{"formula": "m-HfO2", "case": "Na_Hf, overall spin moment 2 μB when the defect charge is +1, 1 μB when it is 0", "xc": "r²SCAN", "remark": "the same atoms are lower as another defect; one charge would lose its carrier to a band; the host also self-traps holes; from an extrapolated curve; such barriers missed their lab check, and real ones can be far lower", "hole capture barrier E_b (classical, CCD, initial charge state q = 0) [eV]": 0.25, "Marcus barrier for hole capture in charge state 0 [eV]": 0.26}